[DFT-HSE06] La2AgGa2 (C2/m), neutral Ga-on-Ag antisite, 30-atom cell, from the pure elements (remark: doubtful: it includes the strain energy of another functional's geometry): E_form = -0.81 eV
[DFT (LDA)] (11-20)-oriented MgZn2SSe2 surface (P3m1), 6.0 Å film: calculated minimum vertical band gap = 2.130 eV